Calculated properties

compound & symmetry & system & method & remark & result \\
\hline
Bi$_3$AuFe & P2$_1$/m & - & PBEsol+SOC & doubtful & density of states within about 0.2 eV of the Fermi level 0.583 states/eV per atom \\
TiRhAl2 & P-6m2 & on the lattice of TiAgAl2 & LDA & - & density of states within about 0.2 eV of the Fermi level 0.865 states/eV per atom; mean Fermi velocity 3.041 10⁵ m/s \\